| Crystal | Space group | Theory | Result |
|---|---|---|---|
| Mg₃RhGa₂ | Immm, orthorhombic | DFT (r2SCAN) | per-atom electron population of the occupied Rh(4d) states 8.7; normalized first moment of the occupied Rh 4d projected density of states about EF -2.58 eV; per-atom electron population of the occupied Ga(4s) states 1.5; normalized first moment of the occupied Ga 4s projected density of states about EF -6.56 eV; per-atom electron population of the occupied Ga(4p) states 3.0; normalized first moment of the occupied Ga 4p projected density of states about EF -2.80 eV |
| Ca₄As₂Te | Fd-3m, cubic | r2SCAN+rVV10 | per-atom electron population of the occupied As(4s) states 1.8; As 4s-band center vs. VBM (occupied states) -8.86 eV; per-atom electron population of the occupied As(4p) states 5.0; As 4p-band center vs. VBM (occupied states) -0.69 eV; per-atom electron population of the occupied Te(5s) states 1.8; Te 5s-band center vs. VBM (occupied states) -9.96 eV |